Calculated properties

Al1 Hf1 N6 Zr4 in C2/m, -1% isotropic strain within the (001) plane / MVS / mean density of states in a window of roughly ±0.4 eV centred on E_F 0.250 states/eV per atom
Ca1 I2 in Pnma / HSEsol+SOC / bulk modulus 12 GPa
BaSrPbF6 in Imm2 / HSE06 / cell volume per atom 18 Å³ per atom
Ge1 Pd2 in P4/nmm, -2.4% isotropic strain within the (001) plane / SG4 / mean density of states in a window of roughly ±0.2 eV centred on E_F 0.176 states/eV per atom / E_strain 15.87 meV/atom / mean biaxial stress (tension positive) -7.326 GPa
Fe3Mn2Pt4Ag3 in P2/m / PBEsol / average Ag-site bond length (12 nearest neighbors) 2.730 Å
Ag3 Cu2 Sc3 in P-62m / PBEsol / cell volume per atom 17 Å³ per atom
MgZnO2 in C2/m / PBEsol / computed E_gap 2.0 eV [expt.: Mg0.5Zn0.5O (alloy): band gap = 4.5 eV (film, metastable solid solution)]
Ba2 O9 Sr1 Zr3 in Pmm2 / rigid-ion Morse (force field) (remark: doubtful; without LO-TO splitting) / top zone-centre optical mode 879 1/cm